{"compound": "the hcp Ru(0001) / Si-terminated fluorite CoSi2(111) junction", "system": "listed from the bottom up, matched at 13:7 surface cells, strained by up to 1%, each crystal's close-packed rows turned from the last one's by 5°", "method": "r2SCAN meta-GGA", "remark": "this method missed its lab check; an idealized interface", "work of adhesion of CoSi2 on Ru [J/m²]": 3.91}
{"compound": "CsCl-type IrAl(110) / C11b WSi2(110) junction", "system": "stack given from the bottom upwards, 11:8 matched surface cells, coherency strain up to 1.9%, azimuthal misorientation 13° between successive crystals' close-packed rows", "method": "RPBE", "remark": "the same calculation in r2SCAN missed its lab check; an idealized interface", "adhesion work Wa of WSi2 on underlying IrAl [J/m²]": 2.54}
{"compound": "bcc Mo(110) / 7 atomic planes of N-terminated rock-salt TiN(111) / fcc Cu(111) junction", "system": "written from the bottom layer up, lattice-matched with 10:9:12 surface cells, strains up to 1.9%, close-packed rows misoriented by 0° at the lower interface and 29° at the upper", "method": "RPBE", "remark": "the same calculation in r2SCAN missed its lab check; an idealized interface", "work of adhesion of the interface between the lower Mo and the TiN layer [J/m²]": 3.94, "interfacial adhesion energy of the top Cu on TiN [J/m²]": 1.12}
{"compound": "B20 CoSi(001) / one sheet of graphene / B20 CoSi(001) junction", "system": "bottom-up order, 4:15:4 commensurate surface cells, strain magnitude ≤ 1.5%, twist of 7° then 7° between successive close-packed rows, sheet zigzag rows taken as its close-packed rows", "method": "rev-vdW-DF2", "remark": "the same calculation in r2SCAN missed its lab check; an idealized interface; a lower structure may exist", "work of adhesion (between the graphene and the upper CoSi) [J/m²]": 0.43}
{"compound": "coincidence interface of Mo(001) with TiN(001)", "system": "commensurate 8:9 interface supercell, rotated 45°, TiN strained -0.7%/-0.7%", "method": "r2SCAN+rVV10", "remark": "the same calculation in r2SCAN missed its lab check; an idealized interface; a lower structure may exist", "Wad [J/m²]": 2.85, "work of separation for cleavage at the interface, each surface retaining its interfacial atoms [J/m²]": 2.99}
{"compound": "the Si-terminated fluorite CoSi2(111) / one sheet of h-BN / Si-terminated fluorite CoSi2(111) junction", "system": "listed from the bottom up, matched at 4:9:4 surface cells, close-packed rows parallel, the two leads twinned, taking the sheet's zigzag rows", "method": "r2SCAN+rVV10", "remark": "the same calculation in r2SCAN missed its lab check; an idealized interface", "work of adhesion (between the h-BN and the upper CoSi2) [J/m²]": 0.38}
{"compound": "the bcc Mo(110) / Y-terminated C15 Al2Y(111) junction", "system": "listed from the bottom up, matched at 23:6 surface cells, strained by up to 1.5%, each crystal's close-packed rows turned from the last one's by 9°", "method": "RPBE", "remark": "the same calculation in r2SCAN missed its lab check; an idealized interface", "work of adhesion of Al2Y on Mo [J/m²]": 2.36}
{"compound": "the coincidence interface of B20 CoSi(001) with Ti(0001)", "system": "matched at 6:15 surface cells, rotated by 0°, Ti strained by 3.4% and -0.5%", "method": "r2SCAN meta-GGA", "remark": "this method missed its lab check; an idealized interface; the partner is strained, as a thick film wouldn't be; the partner has distorted; the interface was relaxed in a higher electronic state; its electronic or magnetic state is unsure", "Wad [J/m²]": 3.89}
{"compound": "the fcc Ir(111) / D023 Al3Zr(114) junction", "system": "listed from the bottom up, matched at 28:3 surface cells, strained by up to 1.4%, each crystal's close-packed rows turned from the last one's by 13°", "method": "RPBE", "remark": "the same calculation in r2SCAN missed its lab check; an idealized interface", "work of adhesion of Al3Zr on Ir [J/m²]": 3.52}
{"compound": "hcp Ru(0001) / 4 atomic planes of hcp Re(0001) / hcp Ru(0001) junction", "system": "bottom → top, ε_max = 1.3%, close-packed rows ∥", "method": "r2SCAN meta-GGA", "remark": "this method missed its lab check; an idealized interface", "adhesion energy of the Re/upper Ru interface [J/m²]": 5.98}
{"compound": "the fcc Rh(111) / MnP-type PtSi(010) junction", "system": "listed from the bottom up, matched at 16:3 surface cells, strained by up to 2.2%, each crystal's close-packed rows turned from the last one's by 8°", "method": "RPBE", "remark": "the same calculation in r2SCAN missed its lab check; an idealized interface", "work of adhesion of PtSi on Rh [J/m²]": 2.85}
{"compound": "C11b MoSi2(110) / 4 atomic planes of hcp Ru(0001) / C11b MoSi2(110) junction", "system": "bottom → top, 1:3:1 surface cells, ε_max = 2.4%, close-packed rows ∥", "method": "GGA-PBEsol", "remark": "the same calculation in r2SCAN missed its lab check; an idealized interface", "adhesion energy Wad between the Ru film and the top MoSi2 [J/m²]": 4.87}
{"compound": "7-atomic-layer N-terminated rock-salt TiN(111) interlayer between two C11b-type WSi2(110) slabs", "system": "written from the bottom layer up, lattice-matched with 3:7:3 surface cells, strains up to 1%, close-packed rows misoriented by 19° at the lower interface and 19° at the upper", "method": "GGA-PBEsol", "remark": "the same calculation in r2SCAN missed its lab check; an idealized interface", "adhesion work between TiN and the top WSi2 [J/m²]": 3.24}
{"compound": "fcc Cu(111) / 4 atomic planes of Mo2N (fcc metal with ordered N in half of its octahedral holes)(001) / fcc Cu(111) junction", "system": "lowest layer named first, shared in-plane supercell holding 10:3:10 surface cells, peak strain 2%, angle between close-packed rows across the lower interface 14°, across the upper 14°, metal on the two sides in twinned orientations", "method": "RPBE", "remark": "the same calculation in r2SCAN missed its lab check; an idealized interface", "interfacial adhesion energy of the top Cu on Mo2N [J/m²]": 1.74}
{"compound": "bcc Mo(110) / 4 atomic planes of fcc Ir(111) / bcc Mo(110) junction", "system": "written from the bottom layer up, lattice-matched with 14:15:14 surface cells, strains up to 1.5%, close-packed rows misoriented by 11° at the lower interface and 11° at the upper", "method": "RPBE", "remark": "the same calculation in r2SCAN missed its lab check; an idealized interface", "adhesion energy of the Ir/upper Mo interface [J/m²]": 4.39}
{"compound": "D022 Al3Nb(112) / 4 atomic planes of hcp Ru(0001) / D022 Al3Nb(112) junction", "system": "lowest layer named first, shared in-plane supercell holding 3:13:3 surface cells, peak strain 2.7%, angle between close-packed rows across the lower interface 19°, across the upper 19°, metal on both sides oriented alike", "method": "GGA-PBEsol", "remark": "the same calculation in r2SCAN missed its lab check; an idealized interface", "adhesion energy Wad between the Ru film and the top Al3Nb [J/m²]": 4.24}
{"compound": "BCC Nb (110)/HCP Ru (0001) heterostructure", "system": "stack given from the bottom upwards, 9:11 matched surface cells, coherency strain up to 0.1%, azimuthal misorientation 5° between successive crystals' close-packed rows", "method": "r2SCAN meta-GGA", "remark": "this method missed its lab check; an idealized interface", "work of adhesion between the lower Nb and the upper Ru [J/m²]": 4.89}
{"compound": "fcc Cu(111) / 1 atomic plane of hcp Ti(0001) / fcc Cu(111) junction", "system": "lowest layer named first, shared in-plane supercell holding 4:3:4 surface cells, peak strain 0.4%, angle between close-packed rows across the lower interface 30°, across the upper 30°, metal on the two sides in twinned orientations", "method": "r2SCAN meta-GGA", "remark": "this method missed its lab check; an idealized interface; a layer is distorted or partly rebuilt", "work of adhesion (between the lower Cu and the Ti) [J/m²]": 3.32, "adhesion energy of the Ti/upper Cu interface [J/m²]": 3.68}
{"compound": "fcc Al(111) / C54 TiSi2(001) junction", "system": "listed from the bottom up, matched at 3:1 surface cells, strained by up to 1.5%, close-packed rows parallel, with a the shortest axis and c the longest", "method": "RPBE", "remark": "the same calculation in r2SCAN missed its lab check; an idealized interface", "work of adhesion of TiSi2 on Al [J/m²]": 2.00}
{"compound": "coincidence interface of Rh(111) with N-terminated WC-type TaN(0001)", "system": "commensurate 16:13 interface supercell, rotated 13.9°, TaN strained 1.5%/1.5%", "method": "r2SCAN+rVV10", "remark": "the same calculation in r2SCAN missed its lab check; an idealized interface; the parted face is only metastable", "Wad [J/m²]": 3.34}
{"compound": "bcc Mo(110) / 15 atomic planes of O-terminated monoclinic MoO2(010) / bcc Mo(110) junction", "system": "written from the bottom layer up, lattice-matched with 12:3:12 surface cells, strains up to 2.8%, close-packed rows misoriented by 12° at the lower interface and 12° at the upper", "method": "RPBE", "remark": "the same calculation in r2SCAN missed its lab check; an idealized interface; a layer is distorted or partly rebuilt", "interfacial adhesion energy of the top Mo on MoO2 [J/m²]": 2.05}
{"compound": "the CsCl-type RhAl(110) / CsCl-type IrAl(110) junction", "system": "listed from the bottom up, strained by up to 0.3%, close-packed rows parallel", "method": "GGA-PBEsol", "remark": "the same calculation in r2SCAN missed its lab check; an idealized interface", "adhesion work Wa of IrAl on underlying RhAl [J/m²]": 4.24}
{"compound": "Ti-terminated rock-salt TiN(111) / C11b MoSi2(110) junction", "system": "stack given from the bottom upwards, 7:3 matched surface cells, coherency strain up to 0.6%, azimuthal misorientation 19° between successive crystals' close-packed rows", "method": "r2SCAN meta-GGA", "remark": "this method missed its lab check; an idealized interface", "adhesion work Wa of MoSi2 on underlying TiN [J/m²]": 4.35}
{"compound": "coincidence interface of Al(111) with N-terminated TiN(111)", "system": "commensurate 13:12 interface supercell, rotated 16.1°, TiN strained -1.7%/-1.7%", "method": "RPBE", "remark": "the same calculation in r2SCAN missed its lab check; an idealized interface; the clean interface may be only metastable", "Wad [J/m²]": 3.03, "work of separation for cleavage at the interface, each surface retaining its interfacial atoms [J/m²]": 3.33}
{"compound": "the D022 Al3Ti(112) / 7 atomic planes of Ta-terminated rock-salt TaN(111) / D022 Al3Ti(112) junction", "system": "listed from the bottom up, matched at 3:10:3 surface cells, strained by up to 1.5%, each crystal's close-packed rows turned from the last one's by 28° then 28°, the two leads aligned", "method": "GGA-PBEsol", "remark": "the same calculation in r2SCAN missed its lab check; an idealized interface", "adhesion work between TaN and the top Al3Ti [J/m²]": 4.08}
{"compound": "bcc Mo(110) / one sheet of graphene / fcc Cu(111) junction", "system": "bottom-up order, 7:9:9 commensurate surface cells, strain magnitude ≤ 2.4%, twist of 6° then 0° between successive close-packed rows, sheet zigzag rows taken as its close-packed rows", "method": "r2SCAN+rVV10", "remark": "the same calculation in r2SCAN missed its lab check; an idealized interface", "work of adhesion (between the lower Mo and the graphene) [J/m²]": 1.46, "work of adhesion (between the graphene and the upper Cu) [J/m²]": 0.69}
{"compound": "the Si-terminated fluorite CoSi2(111) / 7 atomic planes of N-terminated rock-salt TaN(111) / Si-terminated fluorite CoSi2(111) junction", "system": "listed from the bottom up, matched at 9:13:9 surface cells, strained by up to 0.4%, each crystal's close-packed rows turned from the last one's by 14° then 14°, the two leads aligned", "method": "r2SCAN meta-GGA", "remark": "this method missed its lab check; an idealized interface", "adhesion work between TaN and the top CoSi2 [J/m²]": 0.87}
{"compound": "the bcc W(110) / 2 atomic planes of hcp Ti(0001) / bcc W(110) junction", "system": "listed from the bottom up, matched at 15:14:15 surface cells, strained by up to 1.3%, close-packed rows parallel", "method": "GGA-PBEsol", "remark": "the same calculation in r2SCAN missed its lab check; an idealized interface; a layer is distorted or partly rebuilt", "adhesion energy of the Ti/upper W interface [J/m²]": 5.42}
{"compound": "interface between bcc Mo(110) and B20-type PtAl(001)", "system": "stack given from the bottom upwards, 20:6 matched surface cells, coherency strain up to 1%, azimuthal misorientation 6° between successive crystals' close-packed rows", "method": "RPBE", "remark": "the same calculation in r2SCAN missed its lab check; an idealized interface", "work of adhesion of PtAl on Mo [J/m²]": 2.47}
{"compound": "Ti-terminated rock-salt TiN(111) / MnP-type NiSi(010) junction", "system": "stack given from the bottom upwards, 15:4 matched surface cells, coherency strain up to 3%, azimuthal misorientation 6° between successive crystals' close-packed rows", "method": "RPBE", "remark": "the same calculation in r2SCAN missed its lab check; an idealized interface", "adhesion work Wa of NiSi on underlying TiN [J/m²]": 3.58}
{"compound": "the fcc Cu(111) / 2 atomic planes of hcp Ru(0001) / fcc Cu(111) junction", "system": "listed from the bottom up, coherent, strained by up to 6.5%, close-packed rows parallel, the two leads aligned", "method": "GGA-PBEsol", "remark": "the same calculation in r2SCAN missed its lab check; an idealized interface; a layer is distorted or partly rebuilt", "adhesion energy of the Ru/upper Cu interface [J/m²]": 3.79}
{"compound": "the fcc Ir(111) / Si-terminated fluorite CoSi2(111) junction", "system": "listed from the bottom up, matched at 13:7 surface cells, strained by up to 0.7%, each crystal's close-packed rows turned from the last one's by 5°", "method": "RPBE", "remark": "the same calculation in r2SCAN missed its lab check; an idealized interface", "work of adhesion of CoSi2 on Ir [J/m²]": 3.17}